{"formula": "PtLi", "sg": "Pm-3m, #221", "xc": "PBEsol", "theoretical density [g/cm3]": 13.39, "mean nearest-neighbour distance [Å]": 2.534, "unit cell dimension a [Å]": 2.926, "Pt-site bond length averaged over the 8 nearest neighbours [Å]": 2.534}
{"formula": "ordered Mg0.25Cd0.75O", "sg": "Pm, #6", "xc": "PBEsol", "theoretical density [g/cm3]": 5.852, "mean nearest-neighbour distance [Å]": 2.083, "unit cell dimension a [Å]": 5.619, "b-axis lattice constant [Å]": 3.500, "c lattice constant [Å]": 6.141, "lattice angle β of the conventional cell [°]": 90.27}
{"formula": "CoRuSn4", "sg": "P4/mmm, #123", "xc": "PBEsol", "theoretical density [g/cm3]": 8.764, "mean nearest-neighbour distance [Å]": 2.673, "unit cell dimension a [Å]": 4.393, "c lattice constant [Å]": 6.232, "Ru-site bond length averaged over the 8 nearest neighbours [Å]": 2.724}
{"formula": "GeBi3SbS7", "sg": "P3m1, #156", "xc": "rev-vdW-DF2", "theoretical density [g/cm3]": 5.835, "mean nearest-neighbour distance [Å]": 2.753, "unit cell dimension a [Å]": 3.982, "c lattice constant [Å]": 21.67, "mean first-shell distance ⟨R⟩ for the S site [Å]": 2.827}
{"formula": "AsInS2Te", "sg": "Imm2, #44", "xc": "PBE", "theoretical density [g/cm3]": 4.019, "mean nearest-neighbour distance [Å]": 2.489, "unit cell dimension a [Å]": 7.751, "b-axis lattice constant [Å]": 8.387, "c lattice constant [Å]": 9.697, "As-site bond length averaged over the 4 nearest neighbours [Å]": 2.568}
{"formula": "ordered Ge0.75Sn0.25", "sg": "R3m, #160", "xc": "r2SCAN", "theoretical density [g/cm3]": 5.404, "mean nearest-neighbour distance [Å]": 2.510, "unit cell dimension a [Å]": 4.181, "c lattice constant [Å]": 20.50, "Sn-site bond length averaged over the 4 nearest neighbours [Å]": 2.611}
{"formula": "A15 V3Ge", "sg": "Pm-3n", "case": "+0.75% uniaxial strain along [001]", "xc": "PBE", "theoretical density [g/cm3]": 6.911, "mean nearest-neighbour distance [Å]": 2.441, "minimum distance from Ge to its nearest neighbors [Å]": 2.661, "first-shell Ge bond distance (max.) [Å]": 2.673, "⟨ε⊥⟩ [%]": -0.284}
{"formula": "ordered HgTe0.5S0.5", "sg": "R-3m, #166", "xc": "r2SCAN", "theoretical density [g/cm3]": 9.422, "mean nearest-neighbour distance [Å]": 2.867, "unit cell dimension a [Å]": 4.090, "Hg-site bond length averaged over the 6 nearest neighbours [Å]": 2.916}